Simulation summary

| compound | system | functional | remark | log10(A/s⁻¹) at 900 °C (ZPE term included in A) |
|---|---|---|---|---|
| amorphous SiCN:H dielectric whose H atomic fraction is 39% (represented by Si36N22C28H54) | reaction Si-N + HBr → Si-Br + H-N of one molecule with one Si-N bond, at one 1.77 Å bond picked for a low transition state, with the attacked Si bonded to 1 H, 1 N and 2 C, and the leaving N to 1 H and 2 Si at angles of 114° and 121° to the bond | transition-state theory on r2SCAN+rVV10 | not checked against measurements; the glass is a bond-switching model; the highest of 2 saddles; no tunnelling or back reaction | 10.6 |